Formula, System, Method, Remark, Result
decomposition of chemisorbed or physisorbed SiCl2F to surface-bound SiClF and Cl on Co/Si-terminated CoSi2(110), -, r2SCAN+rVV10//rev-vdW-DF2, the same calculation in rev-vdW-DF2 missed its lab check, activation energy (Ea) relative to the adsorbed reactant state 0.12 eV
reaction Al(CH3CH(CH2)CH3)2(dmap)* → Al(CH3CH(CH2)CH3)(dmap)* + CH3CH(CH2)CH3* on Al/Cu-terminated η2-CuAl(001) (axes b < c < a), dmap: 1-dimethylamino-2-propoxide, optB88-vdW//rev-vdW-DF2, the same calculation in rev-vdW-DF2 missed its lab check, "activation energy (Ea) relative to the adsorbed reactant state 0.26 eV; apparent activation barrier, referenced to the gas-phase reactant -2.24 eV"